Computed values

r2SCANh predicts that KTlBr4 (Pnna) has a calculated least direct gap of 2.90 eV, a calculated band gap with spin-orbit coupling of 2.78 eV, a density of 4.23 g/cm³ and an energy above competing phases of -37 meV/atom.
DFT (r2SCAN) gives SrMg2Ga2N4 (Cm) a largest coupling of a longitudinal thickness vibration of 1.5 %, a largest longitudinal piezoelectric strain coefficient of 5.2 pC/N, a largest longitudinal piezoelectric stress coefficient of 0.65 C/m², a largest transverse coefficient e31,f of a clamped film of 0.65 C/m², a largest longitudinal piezoelectric voltage coefficient of 36.7 mV m/N and a largest harvesting figure e31,f²/ε of 2.9 GPa.
DFT (r2SCAN) predicts that the (20-21) surface of langasite-type Sr3Al3NbSi2O14 (remark: may be polar) has a surface energy of 1.39 J/m2.
r2SCAN+D4 predicts that the (001) surface of Ge1 Se3 Si1 (#12) has an ionization potential of 5.20 eV.
r2SCAN, from the elastic constants predicts that β-magnesium arsenide has a longitudinal sound speed of a polycrystal of 5.14 km/s, a shear sound speed of a polycrystal of 2.74 km/s and a Debye temperature from the elastic constants of 321 K.
phonons at Γ and the response to a field (r2SCAN+rVV10) gives HgGaAlSe4 (I-4) a static permittivity, as AMSET was given it of 11.6 and a polar phonon's effective energy of 19 meV.
DFT (r2SCAN) predicts that stannite Cu2ZnSiTe4 has an electronic permittivity by r2SCAN of 11.14.
r2SCAN+U with independent particles and r2SCAN+U's gap, where absorption reaches 1 per μm gives Cr8 O21 (#2) (remark: by direct transitions alone, 0.06 eV above the indirect gap) a photon energy at which absorption reaches 1 per μm of 1.57 eV.
DFT (r2SCAN) predicts that the (010) surface of Ce1 Hf7 O16 (#1) has a surface energy of 1.30 J/m2.
AMSET without the carriers' screening of phonons (r2SCAN's bands fitted to HSE06's, with spin-orbit coupling) predicts that CaAg2GeS4 (P-42m) has a mobility of electrons at 600 K by AMSET of 34 cm²/(V s), a peak power factor with electrons at 600 K by AMSET of 6.7 μW/(cm K²), a Seebeck coefficient with 10¹⁹ electrons per cm³ at 600 K by AMSET of -303 μV/K, a peak figure of merit with electrons at 600 K for an assumed lattice of 0.32, a mobility of electrons at 600 K by AMSET along the second-best axis of 33 cm²/(V s) and a rate at which polar phonons scatter electrons in the pure crystal at 600 K of 122.0 per ps.
r2SCAN+rVV10 gives the (021) surface of Sn2P2Se6 (P21/c) a surface energy of 0.27 J/m2.
r2SCAN with the gap of HSE06, with independent particles predicts that GeSiS3 (P21/c) (gap: HSE06, wavelength: 193, period: 100, width: 30, height: 300) has a film's refractive index n at 193 nm of 2.55 and a film's extinction coefficient k at 193 nm of 1.72.
DFT (r2SCAN) gives Ca3 Se4 Sn1 (#123) a lattice thermal conductivity along a at 300 K by the Boltzmann equation in r2SCAN of 3.78 W/(m K), a lattice thermal conductivity along b at 300 K by the Boltzmann equation in r2SCAN of 3.78 W/(m K), a lattice thermal conductivity along c at 300 K by the Boltzmann equation in r2SCAN of 1.68 W/(m K), a free path beyond which half of the heat is carried at 300 K by the Boltzmann equation in r2SCAN of 8.2 nm, a mean lattice thermal conductivity with one isotope of each element at 300 K by the Boltzmann equation in r2SCAN of 3.18 W/(m K) and a share of the heat-carrying phonons' scattering that is by four-phonon collisions at 300 K by the Boltzmann equation in r2SCAN of 19.4 %.
isotropic Eliashberg theory in PBEsol predicts that La1 Zn2 (#74) has a superconducting temperature by isotropic Eliashberg theory of 3.9 K.
DFT (r2SCAN) gives the (103) surface of Al4 Co5 Fe1 (#123) a surface energy of 2.61 J/m2.
DFT (r2SCAN) predicts that Bi3FeO7 (C2221) has a density of 8.79 g/cm³, an energy above competing phases of 60 meV/atom and a cohesive energy of 4.08 eV/atom.
r2SCAN+rVV10 gives vacancy-ordered double perovskite cesium hexachlorotechnetate (#225) a largest atomic moment of 2.07 μB, a magnetisation of 0.00 T and a lead of parallel spins over the best other order of -5 meV per magnetic atom.
hybrid DFT (HSE06) predicts that Ag3FeV2O8 (C2/c) has a largest atomic moment of 4.06 μB, a magnetisation of 0.00 T and a lead of parallel spins over the best other order of -2 meV per magnetic atom.
DFT (r2SCAN) predicts that perrierite-type Sr4Ti5Si4O22 (#12) has a density of 4.11 g/cm³, an energy above competing phases of -8 meV/atom and a cohesive energy of 6.51 eV/atom.
DFT (r2SCAN) predicts that half-Heusler MgAuSn has a magnetic moment of 0.00 μB/atom.
DFT (r2SCAN) gives Ti3MnCo4 (Im-3m) a calculated band gap of 0.00 eV.
DFT (r2SCAN) predicts that Mg3 Se1 Te2 (#36) has a calculated Kane energy of the transition across the least direct gap of 4.52 eV.
vdW-DF-cx gives As1 Ge1 Pr2 (#63) a density of 6.75 g/cm³, an energy above competing phases of 12 meV/atom and a states at Fermi level of 0.39 per eV per atom.
r2SCAN+U, from the elastic constants gives ilmenite-type manganese titanate a longitudinal sound speed of a polycrystal of 7.65 km/s, a shear sound speed of a polycrystal of 3.88 km/s and a Debye temperature from the elastic constants of 579 K.
DFT (r2SCAN) predicts that the (211) surface of CaMgGeO4 (Pnma) (remark: may be polar) has a surface energy of 1.43 J/m2.
DFT (r2SCAN) predicts that chalcopyrite AgGaSe2 (I-42d) has a lattice thermal conductivity along a at 300 K by the Boltzmann equation in r2SCAN of 0.87 W/(m K), a lattice thermal conductivity along b at 300 K by the Boltzmann equation in r2SCAN of 0.87 W/(m K), a lattice thermal conductivity along c at 300 K by the Boltzmann equation in r2SCAN of 0.77 W/(m K), a free path beyond which half of the heat is carried at 300 K by the Boltzmann equation in r2SCAN of 8.8 nm, a mean lattice thermal conductivity with one isotope of each element at 300 K by the Boltzmann equation in r2SCAN of 0.84 W/(m K) and a share of the heat-carrying phonons' scattering that is by four-phonon collisions at 300 K by the Boltzmann equation in r2SCAN of 34.0 %. Experiment gives it a thermal conductivity of 1.1 W/(m K) (single crystal, in the basal plane) and a thermal conductivity of 1 W/(m K) (single crystal, along c).
r2SCAN+D4 predicts that β-RhBi2 has an exfoliation energy of 32.0 meV/Å² and an exfoliation energy without the dispersion term of 14.9 meV/Å².
DFT (r2SCAN) gives Pt1 Sn4 (#68) a magnetic moment of 0.00 μB/atom.
DFT (r2SCAN) predicts that HfAl4C4 (P-3m1) has a bulk modulus of 188 GPa.
DFT (r2SCAN) gives the (110) surface of chalcopyrite copper aluminum diselenide (#122) a surface energy of 0.47 J/m2.
DFT (PBEsol) gives BaLaSmCuO5 (Cmmm) (temperature: 300) a share of the heat-carrying phonons' scattering that is by four-phonon collisions at 300 K by the Boltzmann equation in PBEsol of 10.3 % and a free path beyond which half of the heat is carried at 300 K by the Boltzmann equation in PBEsol of 14.3 nm.
DFT (r2SCAN) gives Eu1 O6 Sb1 Sr2 (#14) a density of 6.27 g/cm³, an energy above competing phases of -38 meV/atom and a cohesive energy of 5.27 eV/atom. Experimentally, Eu1 O6 Sb1 Sr2 (tetragonal) has a density of 6.3 g/cm³.